Simulation summary

[DFT-r2SCAN] Al8Ti3N12 [Cm, monoclinic]: enthalpy of formation = -1.52 eV atom⁻¹